First-principles data

Compound  Symmetry  Case  Method  Remark  Result
wurtzite AlN  P63mc  B on Al's site next to Hf on Al's site, in its lowest form at each charge  DD-r²SCAN  the spin is unsure; not checked against measurements  Ω_rel for q = -1 with EF at the valence-band maximum 5.7 Å^3; trace of the relaxation volume tensor for q = -1, EF at the CBM -1.4 Å^3; change in formation energy per unit tensile biaxial strain in the (001) plane for charge state -1 with the Fermi level at the valence band maximum -286 meV/%; rate of change of the formation energy with uniaxial-stress tensile strain along [100], q = -1, Fermi energy at the valence band edge, lowest value over orientations -150 meV/%; max ∂E_form/∂ε for [100] uniaxial stress, tension positive, maximum taken over orientations, charge state q = -1, εF = VBM -40 meV/%
4H-SiC  P63mc  Be on Si's site next to vanadium (V, which isn't a vacancy) on Si's site, in its lowest form at each charge  DD-r²SCAN  not checked against measurements  Ω_rel for q = -2 with EF at the valence-band maximum 3.2 Å^3; trace of the relaxation volume tensor for q = -2, EF at the CBM 2.2 Å^3; change in formation energy per unit tensile biaxial strain in the (001) plane for charge state -2 with the Fermi level at the valence band maximum -82 meV/%; rate of change of the formation energy with uniaxial-stress tensile strain along [100], q = -2, Fermi energy at the valence band edge, lowest value over orientations -37 meV/%; max ∂E_form/∂ε for [100] uniaxial stress, tension positive, maximum taken over orientations, charge state q = -2, εF = VBM -30 meV/%
wurtzite GaN  P63mc  Ca on Ga's site next to P on N's site, in its lowest form at each charge  HSE06 hybrid DFT  the pair may not be bound; not checked against measurements  Ω_rel for q = -1 with EF at the valence-band maximum 24.3 Å^3; trace of the relaxation volume tensor for q = -1, EF at the CBM 18.2 Å^3; change in formation energy per unit tensile biaxial strain in the (001) plane for charge state -1 with the Fermi level at the valence band maximum -541 meV/%; dE_f/dε (uniaxial stress ∥ [100], tensile ε > 0, q = -1, EF = E_VBM) -184 meV/%
rutile GeO2  P42/mnm  Au on Ge's site, in its lowest form at each charge  HSE06 hybrid DFT  not checked against measurements  Ω_rel at q = 0 9.8 Å^3
monoclinic HfO2  P21/c  (Si_Hf + Sn_Hf) complex, lowest formation energy configuration for each q  DD-r²SCAN  not checked against measurements  Ω_rel for q = -2 with EF at the valence-band maximum 15.7 Å^3; trace of the relaxation volume tensor for q = -2, EF at the CBM 13.2 Å^3; change in formation energy per unit tensile biaxial strain in the (001) plane for charge state -2 with the Fermi level at the valence band maximum -202 meV/%; dE_f/dε (uniaxial stress ∥ [100], tensile ε > 0, q = -2, EF = E_VBM) -242 meV/%